DFT results

[PBEsol ΔSCF on r2SCAN+rVV10 geometries] Ru(0001) surface with a 1/4 ML p(2×2) oxygen adlayer in hcp hollow sites, S atom (bonded to 2 H, and to Ru of the surface) of intact adsorbed H2S, coverage 0.99 per nm²: binding energy of the S 2p3/2 photoemission line (zero at the Fermi level, calibrated using one measured line) = 163.69 eV
[RPBE ΔSCF on r2SCAN+rVV10 geometries] gaseous sulfur tetrafluoride (SF4), S atom (bonded to 4 F), isolated molecule: S 2p3/2 binding energy (referenced to the vacuum level, calibrated to one measured line) = 176.99 eV, S 2p3/2 core-level shift with respect to S bound to 2 H atoms in gaseous H2S = 6.79 eV
[r2SCAN ΔSCF on r2SCAN+rVV10 geometries] pristine copper (111) substrate, S atom (bonded to H and C, and to Cu of the surface) of intact adsorbed BuSH, coverage 1.14 per nm² (remark: its lab check passed, but had no case like this): binding energy of the S 2p3/2 photoemission line (zero at the Fermi level, calibrated using one measured line) = 163.63 eV
[r2SCAN ΔSCF on r2SCAN+rVV10 geometries] non-crystalline Al2O3 carrying 7.2 fluorine atoms per nm² of surface, S atom (bonded to H and C, and to Al of the surface) of intact adsorbed EtSH, coverage 0.90 per nm² (remark: its lab check passed, but had no case like this; one small patch, and a learned potential made the glass; the surface is metastable, as it has a lower form; a bond of the surface opens): S 2p3/2 core ionization energy (relative to the vacuum level of the surface with no adsorbate, calibrated using one experimental peak) = 170.52 eV
[r2SCAN ΔSCF on r2SCAN+rVV10 geometries] bare Si(100) in the p(2×2) buckled-dimer reconstruction, S atom (bonded to 2 C) of intact adsorbed thiophene, coverage 0.85 per nm² (remark: its lab check passed, but had no case like this): S 2p3/2 core ionization energy (relative to the vacuum level of the surface with no adsorbate, calibrated using one experimental peak) = 167.41 eV
[PBEsol ΔSCF on r2SCAN+rVV10 geometries] am-HfO2 with a surface OH concentration of 6.7 per nm², S atom (bonded to H and C, and to Hf of the surface) of intact adsorbed HexSH, coverage 0.84 per nm² (remark: its lab check passed, but had no case like this; one small patch, and a learned potential made the glass): S 2p3/2 core ionization energy (relative to the vacuum level of the surface with no adsorbate, calibrated using one experimental peak) = 168.02 eV
[HSE06 ΔSCF on r2SCAN+rVV10 geometries] amorphous SiO2 with 4.1 OH per nm², S atom (bonded to O and Si of the surface) of adsorbed atomic S, coverage 0.69 per nm² (remark: its lab check passed, but had no case like this; one small patch, and a learned potential made the glass; the surface is metastable, as it has a lower form; a bond of the surface opens): S 2p3/2 core ionization energy (relative to the vacuum level of the surface with no adsorbate, calibrated using one experimental peak) = 169.97 eV
[PBEsol ΔSCF on r2SCAN+rVV10 geometries] pristine aluminum (111) substrate, S atom (bonded to H and C, and to Al of the surface) of intact adsorbed EtSH, coverage 0.91 per nm² (remark: its lab check passed, but had no case like this): binding energy of the S 2p3/2 photoemission line (zero at the Fermi level, calibrated using one measured line) = 163.84 eV
[RPBE ΔSCF on r2SCAN+rVV10 geometries] pristine tungsten (110) substrate, S atom (bonded to H and C, and to 2 W of the surface) of intact adsorbed PhSH, coverage 0.88 per nm² (remark: its lab check passed, but had no case like this; at best metastable, as a reacted form is lower): binding energy of the S 2p3/2 photoemission line (zero at the Fermi level, calibrated using one measured line) = 164.18 eV
[PBEsol ΔSCF on r2SCAN+rVV10 geometries] bare Mo(110), S atom (bonded to H and C, and to 2 Mo of the surface) of intact adsorbed BuSH, coverage 0.89 per nm² (remark: its lab check passed, but had no case like this; at best metastable, as a reacted form is lower): binding energy of the S 2p3/2 photoemission line (zero at the Fermi level, calibrated using one measured line) = 163.98 eV
[PBEsol ΔSCF on r2SCAN+rVV10 geometries] gaseous sulfuryl chloride (SO2Cl2), S atom (bonded to 2 O and 2 Cl), isolated molecule: S 2p3/2 binding energy (referenced to the vacuum level, calibrated to one measured line) = 175.60 eV, S 2p3/2 core-level shift with respect to S bound to 2 H atoms in gaseous H2S = 5.40 eV
[r2SCAN ΔSCF on r2SCAN+rVV10 geometries] clean RuAl(110), S atom (bonded to 2 Ru and Al of the surface) of reacted H2S (split into S (on Al and Ru) and 2 × H (on Ru)), coverage 1.00 per nm² (remark: its lab check passed, but had no case like this; other products may be lower): binding energy of the S 2p3/2 photoemission line (zero at the Fermi level, calibrated using one measured line) = 161.09 eV